DFT results

## Hf3Sn5B4N4 (Cm, monoclinic)
PBEsol results
electronic density of states near the Fermi level (within about 0.4 eV): 0.314 states/eV per atom